Simulation summary

Calculations on the gas-phase reaction Si(tBu)(NMe2)3 → SiH(NMe2)3 + Me2C=CH2 with transition-state theory on CCSD(T)//PBE0-D3(BJ) (remark: not checked against measurements) yield a common logarithm of the unimolecular rate coefficient in the high-pressure limit (s⁻¹), 200 °C of -27.5, a common logarithm of the unimolecular rate coefficient in the high-pressure limit (s⁻¹), 300 °C of -20.5 and a common logarithm of the unimolecular rate coefficient in the high-pressure limit (s⁻¹), 400 °C of -15.6.
Calculations on the gas-phase reaction SrEt2 → SrHEt + C2H4 with transition-state theory on PBE0-D3(BJ) (remark: not checked against measurements; the saddle lies below the separated products) yield a common logarithm of the unimolecular rate coefficient in the high-pressure limit (s⁻¹), 200 °C of 3.9, a common logarithm of the unimolecular rate coefficient in the high-pressure limit (s⁻¹), 300 °C of 5.5 and a common logarithm of the unimolecular rate coefficient in the high-pressure limit (s⁻¹), 400 °C of 6.7.
Calculations on the gas-phase reaction SiHMe(OEt)2 → SiHMe(OH)(OEt) + C2H4 with transition-state theory on r²SCAN-D4//PBE0-D3(BJ) (remark: not checked against measurements) yield a common logarithm of the unimolecular rate coefficient in the high-pressure limit (s⁻¹), 200 °C of -13.7, a common logarithm of the unimolecular rate coefficient in the high-pressure limit (s⁻¹), 300 °C of -9.0 and a common logarithm of the unimolecular rate coefficient in the high-pressure limit (s⁻¹), 400 °C of -5.6.
With transition-state theory on r²SCAN-D4//PBE0-D3(BJ), we obtain for the gas-phase reaction SiH3(NHMe) → SiH2 + MeNH2 (remark: not checked against measurements; the saddle lies below the separated products) a common logarithm of the unimolecular rate coefficient in the high-pressure limit (s⁻¹), 200 °C of -16.9, a common logarithm of the unimolecular rate coefficient in the high-pressure limit (s⁻¹), 300 °C of -11.7 and a common logarithm of the unimolecular rate coefficient in the high-pressure limit (s⁻¹), 400 °C of -8.0.
Calculations on the gas-phase reaction SiCl3(OiPr) → SiCl3(OH) + propene with transition-state theory on CCSD(T)//PBE0-D3(BJ) (remark: not checked against measurements) yield a common logarithm of the unimolecular rate coefficient in the high-pressure limit (s⁻¹), 200 °C of -11.8, a common logarithm of the unimolecular rate coefficient in the high-pressure limit (s⁻¹), 300 °C of -7.3 and a common logarithm of the unimolecular rate coefficient in the high-pressure limit (s⁻¹), 400 °C of -4.1.
Calculations on the gas-phase reaction ZnCl(NHEt) → ZnHCl + HN=CHMe with transition-state theory on ωB97M(2)//PBE0-D3(BJ) (remark: not checked against measurements) yield a common logarithm of the unimolecular rate coefficient in the high-pressure limit (s⁻¹), 200 °C of -6.9, a common logarithm of the unimolecular rate coefficient in the high-pressure limit (s⁻¹), 300 °C of -3.4 and a common logarithm of the unimolecular rate coefficient in the high-pressure limit (s⁻¹), 400 °C of -0.9.
Calculations on the gas-phase reaction BCl2(OtBu) → BCl2(OH) + Me2C=CH2 with transition-state theory on r²SCAN-D4//PBE0-D3(BJ) (remark: not checked against measurements) yield a common logarithm of the unimolecular rate coefficient in the high-pressure limit (s⁻¹), 200 °C of -4.5, a common logarithm of the unimolecular rate coefficient in the high-pressure limit (s⁻¹), 300 °C of -1.2 and a common logarithm of the unimolecular rate coefficient in the high-pressure limit (s⁻¹), 400 °C of 1.2.
Calculations on the gas-phase reaction TaF4(OtBu) → TaF4(OH) + Me2C=CH2 with transition-state theory on r²SCAN-D4//PBE0-D3(BJ) (remark: not checked against measurements) yield a common logarithm of the unimolecular rate coefficient in the high-pressure limit (s⁻¹), 200 °C of -1.0, a common logarithm of the unimolecular rate coefficient in the high-pressure limit (s⁻¹), 300 °C of 1.7 and a common logarithm of the unimolecular rate coefficient in the high-pressure limit (s⁻¹), 400 °C of 3.6.